Simulation summary

Q: What does MACE-MPA-0 (machine-learned potential) give for Co1 Ir1 (space group R3̄m, no. 166) ((0001)-plane biaxial strain: -0.5%)?
A: The energy relative to the unstrained cell is 1.470 meV/atom and the mean in-plane stress, positive in tension is -3.681 GPa.

Q: What does LDA give for wurtzite gallium arsenide (space group P6₃mc, no. 186)?
A: The bulk modulus is 73 GPa.
Experiment gives GaAs (F-43m) a bulk modulus of 75.5 GPa.

Q: What does PET-OMAD-S (machine-learned potential) give for Zn3CdS2SeTe (space group Cm) (+0.5% biaxial strain in the (001) plane)?
A: The energy relative to the unstrained cell is 0.332 meV/atom and the mean in-plane stress, positive in tension is 0.472 GPa.

Task: estimate the PBE result for rock salt calcium selenide (space group Fm3̄m, no. 225) (at p = 0.5 GPa).
Answer: electron effective mass 0.40 m_e

Task: estimate the rev-vdW-DF2 result for Pt3 Se5 Te1 (space group P31m, no. 157) (+1.5% uniaxial strain parallel to [112̄0]).
Answer: mean transverse strain -0.589 %

Task: estimate the PBEsol result for Ge1 O8 Si2 Ti1 (space group Immm, no. 71) ((100)-plane biaxial strain: -2%).
Answer: volume 8.7 Å³/atom

Q: What does HSE06@PBE give for corundum-type In2O3 (space group R-3c) (-1.6% biaxial strain in the (0001) plane)?
A: The theoretical band gap is 2.74 eV.
Measurements on unstrained In2O3 (corundum (α), R-3c) find an optical gap of 3.7 eV.

Q: What does PBEsol give for Ba1 Co1 O1 S1 (space group Cmcm, no. 63) (ferromagnetically ordered) (remark: doubtful)?
A: The spin polarisation near the Fermi level is -51.06 %.

Q: What does SCAN give for quartz (silica) (space group P3₂21, no. 154) ((0001)-plane biaxial strain: -1.6%) (remark: doubtful: it includes the strain energy of another functional's geometry)?
A: The energy relative to the unstrained cell is 5.515 meV/atom.

Q: What does PBEsol give for Al1 B1 Na2 O6 Zr1 (space group R3m, no. 160)?
A: The formation energy is -2.56 eV/atom.

Q: What does HSE06@PBE give for Ca1 O6 Sr1 Zr2 (space group Imm2, no. 44)?
A: The theoretical smallest direct gap is 5.666 eV.

Task: estimate the r2SCAN+D3(BJ) result for a two-dimensional crystal of Na1 Sb1 Se1 Te1 (uniaxially strained by +2.4% along a shortest lattice vector).
Answer: ionization potential 4.87 eV